At the HISS level, IrPtAl2 (Fm-3m) (remark: without LO-TO splitting) shows a highest optical phonon frequency at Γ of 328 1/cm. At the PET-OMat-S (machine-learned potential) level, HfTi2N (Cmmm) shows a ΔHf of -1.03 eV atom⁻¹. At the r2SCAN level, NbPt2Cu (P4/mmm) shows an electronic DOS in a window of about ±0.2 eV centered on the Fermi energy of 1.136 states/eV per atom, a mean Fermi velocity ⟨vF⟩ of 2.952 10⁵ m/s, a Drude plasma energy ħω_p averaged over directions of 5.081 eV, a free-carrier plasma energy in the ab plane of 4.540 eV, a Drude plasma frequency for light polarized along c of 6.019 eV and a directionally averaged resistivity–mean free path product of 7.296 10⁻¹⁶ Ω m². At the HSE06 level, MnFe2Si (Fm-3m) (+3.6% shear strain between [110] and [001]) (remark: doubtful: the cells may be in different spin or electronic states, so their differences needn't come from the stated change; without LO-TO splitting) shows a highest optical phonon frequency at Γ of 319 1/cm. At the PET-OMAD-S (machine-learned potential) level, Ti3MoRu2 (Cmmm) shows a lowest Γ-point phonon frequency excluding acoustic modes (imaginary reported as negative) of 134.5 1/cm. At the PBEsol level, Mg8Cu2AlZn (P422) shows a bulk modulus K of 54 GPa. According to HSE06, Mg3Zn3S2Te4 (P1) has a ΔHf of -0.91 eV atom⁻¹. According to PET-OMat-S (machine-learned potential), Pb3SeTe2 (Immm) has a V/N of 33.6 Å^3/atom. According to HSE06, Ir2CuNiAl4 (C222) has an electronic DOS in a window of about ±0.2 eV centered on the Fermi energy of 0.244 states/eV per atom, a G_VRH of 101.6 GPa, an E_Hill of 259.6 GPa, a ν (Hill average) of 0.278, a polycrystalline longitudinal sound velocity of 5.825 km/s and a polycrystalline transverse sound velocity of 3.230 km/s. At the r2SCAN level, Sr2CaPbTe4 (P2/m) (+1.5% uniaxial strain along [001], other dimensions held) shows a lowest Γ-point phonon frequency excluding acoustic modes (imaginary reported as negative) of 40.98 1/cm, a mean clamped-ion dielectric constant of 6.972 and a directionally averaged long-wavelength refractive index of 2.640. According to r2SCAN, Ti3C2N (I4/mmm) has an electronic DOS in a window of about ±0.2 eV centered on the Fermi energy of 0.249 states/eV per atom, a G_VRH of 210.8 GPa, an E_Hill of 503.7 GPa, a C11 of 547.7 GPa, a C12 of 141.6 GPa and a C13 of 132.7 GPa. According to LDA, TaWNiCu (Pmmm) has a calculated band gap Eg of 0.00 eV. According to r2SCAN, Pt2SSe3 (P-3m1) (remark: doubtful: the gap is so narrow that the bands may be crossed or inverted) has a calculated band gap Eg of 0.10 eV. At the MN12-L level, MgGeP2 (I-42d) shows a calculated band gap Eg of 1.65 eV. In the lab, MgGeP2 (sphalerite, F-43m) shows a band gap of 2.0 eV. According to PET-MAD-S 1.6 (machine-learned potential), Cu4In3GaO8 (P-3m1) has a lowest Γ-point phonon frequency excluding acoustic modes (imaginary reported as negative) of 24.59 1/cm, an average κL at 300 K of 7.006 W m-1 K-1, a κL (⊥ c, 300 K) of 5.623 W m-1 K-1, a c-axis lattice thermal conductivity at 300 K of 9.772 W m-1 K-1 and a directionally averaged lattice thermal conductivity at 300 K without isotope scattering of 7.045 W m-1 K-1. At the PBEsol+D3(BJ) level, Cu2In3 (P-3m1) shows an electronic DOS in a window of about ±0.2 eV centered on the Fermi energy of 0.357 states/eV per atom. At the r2SCAN+rVV10 level, Ge4S2Se5Te (P3m1) shows a lowest Γ-point phonon frequency excluding acoustic modes (imaginary reported as negative) of 12.98 1/cm. According to PBEsol, Sn5S2Se3 (R-3m) (constrained to the Pb5S2Se3 lattice) (remark: without LO-TO splitting) has a highest optical phonon frequency at Γ of 200 1/cm. At the rev-vdW-DF2 level, 3R-MoTe2 (R3m) (+3% biaxial strain in the (0001) plane, other dimensions held) shows an E_strain of 20.72 meV per atom and a mean in-plane stress σ∥ (positive = tensile) of 4.138 GPa. At the HSE06+D3(BJ) level, ReMo3Se8 (P-6m2) shows a ΔHf of -0.60 eV atom⁻¹. At the PBEsol level, InGa6As5Sb2 (Imm2) (+2% isotropic strain within the (001) plane) shows a lowest Γ-point phonon frequency excluding acoustic modes (imaginary reported as negative) of 34.47 1/cm. At the r2SCAN level, CaBi2O4 (C2/m) shows a mean bond length at the O site for 3-fold coordination of 2.279 Å. According to HSE06, FeMnO3 (R-3) has a V/N of 10.0 Å^3/atom. At the HSE06 level, NiPt2Au9 (C2/m) shows an electronic DOS in a window of about ±0.4 eV centered on the Fermi energy of 0.352 states/eV per atom and an alloy formation enthalpy from the R-3m parent compounds PtAu3 and NiAu3 of 2.948 meV per atom.